Computed values

At the r2SCAN level, interstitial Cu in Si-rich a-SiN:H (13 at.% H) (+1 charge state, average over supercells) (remark: the glass is a bond-switching model) shows a distance from Cu to its nearest atom at the transition state of migration of 1.94 Å and a network deformation energy of the glass in the activated state of the diffusion hop of 1.16 eV. At the r2SCAN level, interstitial Cu at the threading screw (c-type) dislocation in gallium mononitride (No. 186) (Burgers vector b = [0001], ξ ∥ [0001], most stable core structure found, defect spacing of 10.4 Å along the dislocation line) shows a d_NN(Cu), bulk, q = +1 of 1.99 Å and a q_Löwdin(Cu), bulk, defect charge +1 of 0.98 e. According to r2SCAN, interstitial Cu at the As core of the 90° Shockley partial in aluminium arsenide (No. 216) (Burgers vector 1/6⟨112⟩, line along ⟨110⟩, glide plane (111), core structure: glide set, with the double-period reconstruction, one defect per 16.1 Å of line) has a d_NN(Cu), bulk, q = +1 of 2.49 Å and a q_Löwdin(Cu), bulk, defect charge +1 of 0.83 e. At the PBEsol level, Cu on Pt's site at the 1/2⟨110⟩ 60° dislocation in platinum (No. 225) (dislocation with b = 1/2⟨110⟩ lying along ⟨110⟩ in the (111) slip plane, defect–image distance 8.3 Å along the line) shows a distance between Cu and its closest neighboring atom at the core of 2.54 Å, a Löwdin Q(Cu), core site of 0.50 e, a distance r from the core center, most stable site of 0.4 Å and a percentage excess in Voronoi volume at its preferred site in the pristine core of -1.1 %. At the r2SCAN level, Cu on Zn's site at the threading mixed (a+c) dislocation in zinc monoxide (No. 186) (1/3⟨11-23⟩ dislocation on (11̄00), line parallel to [0001], energetically preferred core among those found, defect–defect distance along the line 10.4 Å) shows a distance between Cu and its closest neighboring atom at the core, charge 0 of 1.84 Å, a Löwdin charge on Cu at the dislocation core in charge state 0 of 1.08 e, a local magnetic moment of Cu at the dislocation core, charge state 0 (Hirshfeld partitioning) of 0.58 μB, a distance from the dislocation core center to the most stable site, q = 0 of 3.5 Å and a ΔV/V (Voronoi) of its most favorable site in the clean core (q = 0) of 5.8 %. According to r2SCAN, interstitial Cu at the P core of the 30° Shockley partial in gallium monophosphide (No. 216) (Burgers vector 1/6⟨112⟩, line along ⟨110⟩, glide plane (111), core structure: glide set, with its core atoms paired along the line, one defect per 15.4 Å of line) has a d_NN(Cu), bulk, q = +1 of 2.39 Å and a q_Löwdin(Cu), bulk, defect charge +1 of 0.88 e.